GaNbO4 (gallium niobate) (Cmcm); PBEsol+U; mean high-frequency relative permittivity: 4.153; long-wavelength index of refraction (isotropic average): 2.038
Rb3AuBr2 (Immm); PBEsol; compression modulus: 13 GPa